Within DD-PBE0, substitutional N on the O site in amorphous Ga-Zn-O (Ga:Zn = 1:2) (remark: a learned potential made the glass; not checked against measurements, and a related check on crystals missed; a single hole may be bound too weakly) is found to have a SD of the (+1/0) CTL over sites of 0.42 eV, a SD of the (0/-1) CTL over sites of 0.36 eV, a site-to-site standard deviation of the charge transition level ε(+1/0) relative to the VBM of 0.43 eV and a site-to-site standard deviation of the charge transition level ε(0/-1) relative to the VBM of 0.39 eV.